Computed values

formula  system  theory  calculated bandgap energy [eV]  experimental value
LiNbO3-type SnMgO3  under 5 GPa  AM05  2.28  SnMgO3 (phase not stated): optical gap 3.38 eV (film, direct allowed, spray-deposited from 1:1 Mg:Sn solution, annealed at 500 C, Tauc plot)